Calculated properties

Task: estimate the r2SCAN result for LiSbS2 (R-3m).
Answer: density 3.92 g/cm³, energy above competing phases 60 meV/atom and cohesive energy 3.23 eV/atom

Q: What does r2SCAN give for KIO3 (Pnma)?
A: The density is 3.78 g/cm³, the energy above competing phases is 30 meV/atom and the cohesive energy is 3.09 eV/atom.
As measured, KIO3 (P1) has a density of 3930 kg/m³ (305 K).

Q: What does r2SCAN give for YBC (Cmcm)?
A: The calculated band gap is 0.00 eV.

Task: estimate the HSE06 result for NaVN2 (P4/nmm).
Answer: calculated band gap 0.82 eV

Q: What does r2SCAN give for TlFeS2 (C2/m)?
A: The net moment is 0.00 μB per atom.

Task: estimate the LDA result for YBi2O4Cl (P4/mmm).
Answer: strongest Raman line above 50 cm⁻¹ 128 cm⁻¹, scattering efficiency of the strongest Raman line above 50 cm⁻¹ 520.6 10⁻⁹ per cm and steradian, scattering efficiency of all the Raman lines above 50 cm⁻¹, longitudinal ones aside 1409.2 10⁻⁹ per cm and steradian, share of the strongest Raman line in the area of all above 50 cm⁻¹, longitudinal ones aside 37 % and highest vibration at Γ, without the longitudinal shift 549 cm⁻¹

Task: estimate the r2SCAN result for Ba5Hf3Sb2O15 (R3m).
Answer: volume 14.9 Å³ per atom

Task: estimate the r2SCAN result for NaLiWO4 (Pnma).
Answer: density 5.84 g/cm³ and cohesive energy 5.40 eV/atom